Formula; Symmetry; Method; K_0 [GPa]
Zr₃Co₂Cu₃; P-62m; PBEsol; 144
NiAuZn₃; P2₁/m; PET-OMat-S (machine-learned potential); 112